Calculated properties

[r²SCAN] Y2Au4InAl3 in P-4m2: number of 4d electrons per yttrium atom in filled states = 2.0, DOS-weighted average of E − E_F over occupied Y 4d states = -2.26 eV, number of 5d electrons per gold atom in filled states = 9.6, DOS-weighted average of E − E_F over occupied Au 5d states = -5.47 eV, number of 5s electrons per indium atom in filled states = 1.1, DOS-weighted average of E − E_F over occupied In 5s states = -6.33 eV
[r²SCAN] hexagonal La₅Si₃ in P6₃/mcm, hexagonal: number of 5d electrons per lanthanum atom in filled states = 2.1, DOS-weighted average of E − E_F over occupied La 5d states = -1.67 eV, number of 4f electrons per lanthanum atom in filled states = 0.1, DOS-weighted average of E − E_F over occupied La 4f states = -1.18 eV, number of 3p electrons per silicon atom in filled states = 3.0, DOS-weighted average of E − E_F over occupied Si 3p states = -1.59 eV
[r2SCAN+U] orthorhombic BaYbCo₄O₇ in Pna2₁, orthorhombic: number of 5p electrons per barium atom in filled states = 5.9, occupied Ba 5p band center relative to the valence band maximum = -11.99 eV, number of 5d electrons per ytterbium atom in filled states = 1.2, occupied Yb 5d band center relative to the valence band maximum = -3.71 eV, number of 4f electrons per ytterbium atom in filled states = 13.1, occupied Yb 4f band center relative to the valence band maximum = -1.52 eV
[r2SCAN+rVV10] rhombohedral In₂ZrNb₂S₆ in R32, rhombohedral: number of 5s electrons per indium atom in filled states = 1.7, DOS-weighted average of E − E_F over occupied In 5s states = -3.60 eV, number of 5p electrons per indium atom in filled states = 1.1, number of 4d electrons per zirconium atom in filled states = 2.9, number of 4d electrons per niobium atom in filled states = 4.1, number of 3p electrons per sulfur atom in filled states = 4.5
[r²SCAN] Mg3Ga3Sn in P63/m: number of 4s electrons per gallium atom in filled states = 1.4, DOS-weighted average of E − E_F over occupied Ga 4s states = -5.61 eV, number of 4p electrons per gallium atom in filled states = 2.3, DOS-weighted average of E − E_F over occupied Ga 4p states = -3.89 eV, number of 5s electrons per tin atom in filled states = 1.7, DOS-weighted average of E − E_F over occupied Sn 5s states = -7.40 eV
[r2SCAN+U] monoclinic Ca₃CeTi₄O₁₂ in Pm, monoclinic: number of 2p electrons per oxygen atom in filled states = 5.0, DOS-weighted average of E − E_F over occupied O 2p states = -5.38 eV
[r²SCAN] hexagonal Y₃Mg₃NiPt₂ in P-62m, hexagonal: number of 4d electrons per yttrium atom in filled states = 2.2, DOS-weighted average of E − E_F over occupied Y 4d states = -2.37 eV, number of 3d electrons per nickel atom in filled states = 9.1, DOS-weighted average of E − E_F over occupied Ni 3d states = -1.67 eV, number of 5d electrons per platinum atom in filled states = 9.1, DOS-weighted average of E − E_F over occupied Pt 5d states = -3.60 eV
[r2SCAN+rVV10] monoclinic Cs₃PtP₂ in C2/c, monoclinic: number of 5p electrons per cesium atom in filled states = 5.9, DOS-weighted average of E − E_F over occupied Cs 5p states = -10.32 eV, number of 5d electrons per platinum atom in filled states = 9.2, DOS-weighted average of E − E_F over occupied Pt 5d states = -2.78 eV, number of 3p electrons per phosphorus atom in filled states = 4.0, DOS-weighted average of E − E_F over occupied P 3p states = -2.94 eV
[r2SCAN+rVV10] triclinic C₈H₈Ag₂N₆O₁₁Zn in P-1, triclinic: number of 4d electrons per silver atom in filled states = 9.8, occupied Ag 4d band center relative to the valence band maximum = -1.74 eV, number of 3d electrons per zinc atom in filled states = 10, occupied Zn 3d band center relative to the valence band maximum = -4.89 eV, number of 2p electrons per carbon atom in filled states = 2.1, occupied C 2p band center relative to the valence band maximum = -6.48 eV
[r²SCAN] hexagonal La₆PtSn₂ in P-62m, hexagonal: number of 5s electrons per tin atom in filled states = 1.4, DOS-weighted average of E − E_F over occupied Sn 5s states = -6.93 eV, number of 5p electrons per tin atom in filled states = 2.9, DOS-weighted average of E − E_F over occupied Sn 5p states = -1.60 eV
[r²SCAN] monoclinic Ca₂AgGa₂ in C2/m, monoclinic: number of 4d electrons per silver atom in filled states = 9.8, DOS-weighted average of E − E_F over occupied Ag 4d states = -5.16 eV, number of 4s electrons per gallium atom in filled states = 1.4, DOS-weighted average of E − E_F over occupied Ga 4s states = -6.12 eV, number of 4p electrons per gallium atom in filled states = 2.9, DOS-weighted average of E − E_F over occupied Ga 4p states = -1.82 eV
[r²SCAN] tetragonal Ca₅Cu₃ in P4/mmm, tetragonal: number of 3d electrons per copper atom in filled states = 9.9, DOS-weighted average of E − E_F over occupied Cu 3d states = -2.84 eV
[r2SCAN+rVV10] monoclinic C₆H₆BNO₄ in P2₁/c, monoclinic: number of 2p electrons per oxygen atom in filled states = 4.7, occupied O 2p band center relative to the valence band maximum = -3.47 eV, number of 2p electrons per nitrogen atom in filled states = 2.0, occupied N 2p band center relative to the valence band maximum = -7.63 eV
[r²SCAN] monoclinic LaBS₃O₁₂ in C2/c, monoclinic: number of 5d electrons per lanthanum atom in filled states = 1.0, occupied La 5d band center relative to the valence band maximum = -4.53 eV, number of 4f electrons per lanthanum atom in filled states = 0.2, occupied La 4f band center relative to the valence band maximum = -2.80 eV, number of 2p electrons per boron atom in filled states = 1.1, occupied B 2p band center relative to the valence band maximum = -7.82 eV
[r2SCAN+rVV10] C20H17N3 in P21: number of 2p electrons per carbon atom in filled states = 2.8, occupied C 2p band center relative to the valence band maximum = -5.31 eV, number of 1s electrons per hydrogen atom in filled states = 0.7, occupied H 1s band center relative to the valence band maximum = -5.68 eV, number of 2p electrons per nitrogen atom in filled states = 3.4, occupied N 2p band center relative to the valence band maximum = -4.36 eV
[r²SCAN] tetragonal FrSr₂Ta₃O₁₀ in P4/mmm, tetragonal: number of 5d electrons per tantalum atom in filled states = 2.4, occupied Ta 5d band center relative to the valence band maximum = -3.46 eV, number of 2p electrons per oxygen atom in filled states = 5.0, occupied O 2p band center relative to the valence band maximum = -2.12 eV
[r²SCAN] hexagonal Mn₂InC in P6₃/mmc, hexagonal: number of 2p electrons per carbon atom in filled states = 3.4, DOS-weighted average of E − E_F over occupied C 2p states = -5.33 eV
[r²SCAN] tetragonal Ti₂Pd₉Ge in P4/mmm, tetragonal: number of 4p electrons per germanium atom in filled states = 2.6, DOS-weighted average of E − E_F over occupied Ge 4p states = -4.53 eV
[r2SCAN+rVV10] monoclinic Cu₂(SeH)Se in C2/m, monoclinic: number of 3d electrons per copper atom in filled states = 9.7, DOS-weighted average of E − E_F over occupied Cu 3d states = -2.50 eV, number of 1s electrons per hydrogen atom in filled states = 0.6, DOS-weighted average of E − E_F over occupied H 1s states = -5.71 eV, number of 4p electrons per selenium atom in filled states = 4.7, DOS-weighted average of E − E_F over occupied Se 4p states = -3.84 eV
[r²SCAN] tetragonal CrNi₉Ge₂ in P4/mmm, tetragonal: number of 4p electrons per germanium atom in filled states = 3.1, DOS-weighted average of E − E_F over occupied Ge 4p states = -5.00 eV
[r²SCAN] tetragonal BaGa₄ in I4/mmm, tetragonal: number of 5p electrons per barium atom in filled states = 5.9, DOS-weighted average of E − E_F over occupied Ba 5p states = -13.71 eV, number of 4s electrons per gallium atom in filled states = 1.1, DOS-weighted average of E − E_F over occupied Ga 4s states = -6.37 eV, number of 4p electrons per gallium atom in filled states = 2.3, DOS-weighted average of E − E_F over occupied Ga 4p states = -3.25 eV
[r²SCAN] cubic Co₇Ir in Fm-3m, cubic: number of 3d electrons per cobalt atom in filled states = 7.7, DOS-weighted average of E − E_F over occupied Co 3d states = -2.96 eV, number of 5d electrons per iridium atom in filled states = 8.1, DOS-weighted average of E − E_F over occupied Ir 5d states = -3.85 eV
[r²SCAN] Zr2Rh2In in P4/mbm: number of 4d electrons per zirconium atom in filled states = 2.9, DOS-weighted average of E − E_F over occupied Zr 4d states = -2.50 eV, number of 4d electrons per rhodium atom in filled states = 8.3, DOS-weighted average of E − E_F over occupied Rh 4d states = -2.77 eV, number of 5s electrons per indium atom in filled states = 1.1, DOS-weighted average of E − E_F over occupied In 5s states = -6.10 eV
[r²SCAN] Y2ScAs3 in P-3m1: number of 4d electrons per yttrium atom in filled states = 1.9, number of 3d electrons per scandium atom in filled states = 1.7, number of 4s electrons per arsenic atom in filled states = 1.5, DOS-weighted average of E − E_F over occupied As 4s states = -10.46 eV, number of 4p electrons per arsenic atom in filled states = 4.0, DOS-weighted average of E − E_F over occupied As 4p states = -2.38 eV
[r²SCAN] tetragonal CaCoIrAs₂ in I-4m2, tetragonal: number of 4p electrons per arsenic atom in filled states = 3.8, DOS-weighted average of E − E_F over occupied As 4p states = -4.88 eV
[r2SCAN+U] rhombohedral Hg₂CrPaO₆ in R-3, rhombohedral: number of 5f electrons per protactinium atom in filled states = 1.5, occupied Pa 5f band center relative to the valence band maximum = -2.58 eV, number of 2p electrons per oxygen atom in filled states = 4.9, occupied O 2p band center relative to the valence band maximum = -2.97 eV
[r²SCAN] orthorhombic Sc₅Ir₆Al in Immm, orthorhombic: number of 3d electrons per scandium atom in filled states = 1.9, DOS-weighted average of E − E_F over occupied Sc 3d states = -3.20 eV, number of 5d electrons per iridium atom in filled states = 8.1, DOS-weighted average of E − E_F over occupied Ir 5d states = -3.28 eV, number of 3p electrons per aluminum atom in filled states = 2.3, DOS-weighted average of E − E_F over occupied Al 3p states = -4.26 eV
[r²SCAN] Cr2TiSe4 in C2/m: number of 3d electrons per chromium atom in filled states = 4.8, DOS-weighted average of E − E_F over occupied Cr 3d states = -2.75 eV, number of 3d electrons per titanium atom in filled states = 2.8, DOS-weighted average of E − E_F over occupied Ti 3d states = -2.17 eV, number of 4p electrons per selenium atom in filled states = 4.7, DOS-weighted average of E − E_F over occupied Se 4p states = -3.86 eV
[r²SCAN] orthorhombic SrMg₅Ga₂ in Immm, orthorhombic: number of 4s electrons per gallium atom in filled states = 1.7, DOS-weighted average of E − E_F over occupied Ga 4s states = -6.27 eV, number of 4p electrons per gallium atom in filled states = 3.8, DOS-weighted average of E − E_F over occupied Ga 4p states = -1.96 eV
[r2SCAN+rVV10] tetragonal Sr₅Sb₂OS in P4/mmm, tetragonal: number of 5s electrons per antimony atom in filled states = 1.8, occupied Sb 5s band center relative to the valence band maximum = -8.12 eV, number of 5p electrons per antimony atom in filled states = 5.0, occupied Sb 5p band center relative to the valence band maximum = -1.23 eV, number of 2p electrons per oxygen atom in filled states = 5.4, occupied O 2p band center relative to the valence band maximum = -3.20 eV
[r2SCAN+rVV10] monoclinic La₆SnP₂Te₃ in C2/m, monoclinic: number of 5d electrons per lanthanum atom in filled states = 2.0, number of 4f electrons per lanthanum atom in filled states = 0.2, DOS-weighted average of E − E_F over occupied La 4f states = -2.08 eV, number of 5s electrons per tin atom in filled states = 1.3, DOS-weighted average of E − E_F over occupied Sn 5s states = -6.81 eV, number of 5p electrons per tin atom in filled states = 3.0
[r²SCAN] Rb5NaF6 in C2/m: number of 4p electrons per rubidium atom in filled states = 6.0, occupied Rb 4p band center relative to the valence band maximum = -7.39 eV, number of 2p electrons per fluorine atom in filled states = 5.8, occupied F 2p band center relative to the valence band maximum = -0.35 eV